DFT results

rVV10 gives MnRu2As (#123) (++− spin pattern) a net magnetization of 0.27 Bohr magnetons per atom.

PBEsol gives SmAuO3 (#221) (cell parameters taken from SmCuO3) a net magnetization of 1.10 Bohr magnetons per atom.

LDA gives LiMnAs (#129) (-1% isotropic strain within the (100) plane) a net magnetization of 0.00 Bohr magnetons per atom.

r²SCAN gives Ti2Nb2CrN5 (R-3m) (R-3m order with 29% unlike pairs) a net magnetization of 0.26 Bohr magnetons per atom.

r²SCAN gives PbCoS2 (#129) (AFM, alternating (100) planes) (remark: doubtful) a net magnetization of 0.00 Bohr magnetons per atom.

r2SCAN+SOC gives Magnéli phase V9O17 (+1.5% isotropic strain within the (001) plane) a net magnetization of 0.42 Bohr magnetons per atom.

HSE06 gives MnRh2Pb4 (P4/mmm) (remark: not the ground state) a net magnetization of 0.00 Bohr magnetons per atom.

PBEsol predicts that MnNiGe (#194) (↑↓↑↓ spin order) has a net magnetization of 0.00 Bohr magnetons per atom.